{"formula": "ordered Cd0.25Mg0.75Se", "sg": "I-42m", "xc": "DFT (PBEsol)", "formation energy from the elements [eV atom⁻¹]": -1.05}
{"formula": "NbAs6O12", "sg": "R-3", "xc": "SevenNet-l3i5 (machine-learned potential)", "formation energy from the elements [eV atom⁻¹]": -1.44}
{"formula": "CuMnZrS4", "sg": "Imma", "xc": "mBEEF", "remark": "doubtful: it includes the strain energy of another functional's geometry", "formation energy from the elements [eV atom⁻¹]": -1.08}
{"formula": "TiAuGa", "sg": "P-6m2", "xc": "PET-MAD-S 1.6 (machine-learned potential)", "remark": "doubtful: it relaxed to a cell whose proportions differ from the given one's by over 8%", "formation energy from the elements [eV atom⁻¹]": -0.44}
{"formula": "AlAg3", "sg": "Pm-3m", "xc": "DFT (PBEsol)", "formation energy from the elements [eV atom⁻¹]": -0.09}
{"formula": "Ba6MgAu", "sg": "I4/mmm", "xc": "r2SCAN-L", "remark": "doubtful: it includes the strain energy of another functional's geometry", "formation energy from the elements [eV atom⁻¹]": -0.17}
{"formula": "TaMoIrRh", "sg": "Pmmm", "xc": "DFT (PBEsol)", "formation energy from the elements [eV atom⁻¹]": -0.42}
{"formula": "CaCdO2", "sg": "P4/mmm", "xc": "vdW-DF2", "formation energy from the elements [eV atom⁻¹]": -2.34}